GFN1-xTB (tight binding) predicts that BN (Fmm2) ((010) plane strained biaxially by +0.75%) has an energy relative to the unstrained structure of 3.419 meV atom⁻¹ and an average of the two in-plane principal stresses (tension taken as positive) of 7.720 GPa.

PET-OMat-S (machine-learned potential) gives CrNiSe2 (P-3m1) (+0.8% axial strain in the [1-100] direction) an energy relative to the unstrained structure of 0.267 meV atom⁻¹ and a uniaxial stress (tension positive) of 0.643 GPa.

GGA-PBEsol predicts that R-Nb2O5 (+0.5% axial strain in the [010] direction) has an energy relative to the unstrained structure of 0.243 meV atom⁻¹ and a uniaxial stress (tension positive) of 1.164 GPa.

GGA-PBE gives HCdOCl (P63mc) (-1.2% axial strain in the [11-20] direction) an energy relative to the unstrained structure of 0.465 meV atom⁻¹ and a uniaxial stress (tension positive) of -0.717 GPa.

rigid-ion Morse (force field) gives SrCaZrTiO6 (P-42c) (+1% axial strain in the [001] direction) an energy relative to the unstrained structure of 1.211 meV atom⁻¹ and a uniaxial stress (tension positive) of 2.991 GPa.

GGA-PBE predicts that cubic CsSnI3 (Pm-3m) ((111) plane strained biaxially by -0.8%) (remark: doubtful) has an energy relative to the unstrained structure of 0.403 meV atom⁻¹.

GFN1-xTB (tight binding) predicts that SnGeSi6 (Pm) (-0.75% uniaxial strain along [010]) has an energy relative to the unstrained structure of 0.415 meV atom⁻¹ and a uniaxial stress (tension positive) of -0.774 GPa.

SevenNet-l3i5 (machine-learned potential) gives Ba4SbNbS8 (C2/m) (+1.2% axial strain in the [010] direction) an energy relative to the unstrained structure of 0.666 meV atom⁻¹ and a uniaxial stress (tension positive) of 0.611 GPa.

LDA gives W2SSeTe2 (P3m1) (under biaxial strain of +3% in the (0001) plane, other dimensions fixed) an energy relative to the unstrained structure of 24.55 meV atom⁻¹ and an average of the two in-plane principal stresses (tension taken as positive) of 5.943 GPa.

RPBE predicts that BaSrHf2O6 (P4/mmm) (+1.6% biaxial strain in the (110) plane, other dimensions held) has an energy relative to the unstrained structure of 7.763 meV atom⁻¹ and an average of the two in-plane principal stresses (tension taken as positive) of 5.262 GPa.

PET-OMAD-S (machine-learned potential) gives Ba2PbTiO6 (Pmm2) (-1.2% axial strain in the [100] direction) an energy relative to the unstrained structure of 1.345 meV atom⁻¹ and a uniaxial stress (tension positive) of -2.547 GPa.

Tersoff (force field) predicts that ordered Ge0.3Si0.7 (Cm) (-1.6% axial strain in the [010] direction) has an energy relative to the unstrained structure of 2.356 meV atom⁻¹ and a uniaxial stress (tension positive) of -2.240 GPa.